Within DFT-r2SCAN, Pr2Ir2O7 (Fd-3m) is found to have a mean atoms-in-molecules (AIM) basin volume for Pr of 16.3 Å3, a mean atoms-in-molecules (AIM) basin volume for Ir of 12.9 Å3 and a mean atoms-in-molecules (AIM) basin volume for O of 12.0 Å3. Within r²SCAN+rVV10, CmHCl2 (R3m) is found to have a mean atomic basin volume of curium from Bader analysis of 17.8 Å3, a mean atoms-in-molecules (AIM) basin volume for H of 6.9 Å3 and a mean atoms-in-molecules (AIM) basin volume for Cl of 28.8 Å3. ScMn2Al4 (No. 139) was studied in DFT-r2SCAN, where its 3d-projected electron count per Sc site in the occupied bands equals 2.0, its occupied Sc 3d band center relative to the Fermi level equals -1.82 eV, its 3d-projected electron count per Mn site in the occupied bands equals 5.8, its occupied Mn 3d band center relative to the Fermi level equals -2.21 eV, its 3p-projected electron count per Al site in the occupied bands equals 2.4 and its occupied Al 3p band center relative to the Fermi level equals -3.38 eV. Within DFT-r2SCAN, TiWGe (Pnma) is found to have a CIE 1976 lightness of 78, a CIE 1976 a* coordinate of 0.00, a b* value of 4 and a CIE 1976 a,b chroma of 4. Ca2NbNi3As4 (No. 115) was studied in DFT-r2SCAN, where its average volume per atom equals 17 A^3/atom. Within DFT-r2SCAN, dichromium carbide (No. 162) is found to have an average volume per atom of 10 A^3/atom. YbMgSn (P-62m) was studied in DFT-r2SCAN, where its elastic shear modulus equals 37.4 GPa, its Young's modulus (Y) equals 89.4 GPa, its Poisson's ratio equals 0.19, its ρ_calc equals 6.77 g/cm3, its bulk modulus B equals 48.6 GPa and its universal anisotropic index equals 0.12. PdPt3 (No. 221) was studied in DFT-r2SCAN, where its 11 component of the elastic stiffness tensor in Voigt notation equals 297 GPa, its 12 component of the elastic stiffness tensor in Voigt notation equals 212 GPa and its 44 component of the elastic stiffness tensor in Voigt notation equals 76.2 GPa. BaRuSi (Cmcm) was studied in r²SCAN+rVV10, where its average volume per atom equals 29 A^3/atom. Y3Pd3Cu (Imm2) was studied in DFT-r2SCAN, where its mean atoms-in-molecules (AIM) basin volume for Y equals 16.1 Å3, its mean atoms-in-molecules (AIM) basin volume for Pd equals 27.0 Å3 and its mean atoms-in-molecules (AIM) basin volume for Cu equals 19.0 Å3. MgPd2Zn2 (No. 12) was studied in DFT-r2SCAN, where its density of states at the Fermi energy equals 0.23 per eV per atom. Rb2AuF6 (No. 12) was studied in r²SCAN shifted to the HSE06 gap, where its n(589 nm) at 13° from c equals 1.65, its refractive index for 589 nm light polarised parallel to the b-axis equals 1.69 and its real part of the refractive index at 589 nm with the electric field 13° off the a axis equals 1.81. Na3BN2 (No. 14) was studied in DFT-r2SCAN, where its electron effective mass in a direction tilted 7 degrees from the c axis equals 0.40 m0, its b-axis electron effective mass equals 0.48 m0 and its m_e* at 7° from the (100) plane normal equals 0.52 m0. Within DFT-r2SCAN, ZrCuAs2 (No. 129) is found to have an interband ε_2 at 3 eV of 16 and an interband ε_2 at 5 eV of 10. LaCuO3 (No. 62) was studied in DFT-r2SCAN, where its mean Bader charge on lanthanum atoms equals 2.17 e, its mean Bader charge on copper atoms equals 1.41 e and its mean Bader charge on oxygen atoms equals -1.19 e. Within r²SCAN+rVV10, Bi2Cu2Al2S3Cl8 (No. 176) is found to have an electric field gradient V_zz at Bi of -30.2 ×10²¹ V/m², an EFG asymmetry parameter η at the Bi site of 0.00, a magnitude of the Bi quadrupole coupling constant of 309 MHz, a highest NQR transition frequency for Bi of 51.4 MHz, an electric field gradient V_zz at Al of -1.45 ×10²¹ V/m² and an EFG asymmetry parameter η at the Al site of 0.00.